Computed values

the product complex of the gas-phase ligand exchange SnCl2 + GeH4 → SnHCl + GeH3Cl, singlet by ωB97X-D3(BJ) => S − S(separated reactants) at 298 K and 1 bar -127.4 J/(mol K), overall charge on the first reactant's atoms by Hirshfeld (stockholder) partitioning -0.10 e
an intermediate of the gas-phase ligand exchange TaHI4 + BH3 → TaH2I3 + BH2I, singlet, with both the old and the new bonds by ωB97X-D3(BJ) => S − S(separated reactants) at 298 K and 1 bar -153.2 J/(mol K), Ta–B bond length (additional bond between the reactants) 2.33 angstrom, Ta–B Mayer BO (additional inter-reactant bond) 0.42, Ta–H bond length (additional bond between the reactants) 2.11 angstrom, Ta–H Mayer BO (additional inter-reactant bond) 0.24, overall charge on the first reactant's atoms by Hirshfeld (stockholder) partitioning 0.11 e
reactant complex of the gas-phase protolysis NiH(tmeda)Cl + H2 → NiH2(tmeda) + HCl, triplet; tmeda: tetramethylethylenediamine by ωB97X-D3(BJ) (remark: a ground state's spin is unsure) => S − S(separated reactants) at 298 K and 1 bar -83.9 J/(mol K)
the reactant complex of the gas-phase abstraction Cu(dmap)2 + OH → Cu(CH3N(CH2)CH2CH(CH3)O)(dmap) + H2O, singlet; dmap: 1-dimethylamino-2-propoxide by ωB97X-D3(BJ) => S − S(separated reactants) at 298 K and 1 bar -161.3 J/(mol K), Cu–O bond length (additional bond between the reactants) 1.79 angstrom, Cu–O Mayer BO (additional inter-reactant bond) 1.05, overall charge on the first reactant's atoms by Hirshfeld (stockholder) partitioning 0.28 e
reactant complex (RC) of the silylation ReCl5(g) + Si2H6(g) → Re(SiH3)Cl4(g) + SiH3Cl(g), triplet multiplicity by ωB97X-D3(BJ) (ωB97X-V for some structures) => S − S(separated reactants) at 298 K and 1 bar -141.2 J/(mol K)
pre-reactive complex of the abstraction RuH2(PF3)4 + Cl → RuH(PF3)4 + HCl in the gas phase, doublet state by ωB97X-D3(BJ) => S − S(separated reactants) at 298 K and 1 bar -119.7 J/(mol K), Ru–Cl bond length (additional bond between the reactants) 2.84 angstrom, Ru–Cl Mayer BO (additional inter-reactant bond) 0.45, P–Cl bond length (additional bond between the reactants) 2.68 angstrom, P–Cl Mayer BO (additional inter-reactant bond) 0.28, overall charge on the first reactant's atoms by Hirshfeld (stockholder) partitioning 0.27 e
product complex (PC) of the gas-phase ligand-exchange reaction WCl6 + Al(N(CH3)2)3 ⟶ W(N(CH3)2)Cl5 + Al(N(CH3)2)2Cl, singlet spin state by ωB97X-D3(BJ) => S − S(separated reactants) at 298 K and 1 bar -147.7 J/(mol K), Cl–Al bond length (additional bond between the reactants) 2.46 angstrom, Cl–Al Mayer BO (additional inter-reactant bond) 0.43, overall charge on the first reactant's atoms by Hirshfeld (stockholder) partitioning -0.15 e
intermediate in the gas-phase formation of Mo(CH3)4F2 and Al(CH3)2F from Mo(CH3)3F3 and Al(CH3)3 via ligand exchange, on the singlet surface, new bonds made with the old ones still present by ωB97X-D3(BJ) => S − S(separated reactants) at 298 K and 1 bar -200.1 J/(mol K), overall charge on the first reactant's atoms by Hirshfeld (stockholder) partitioning 0.06 e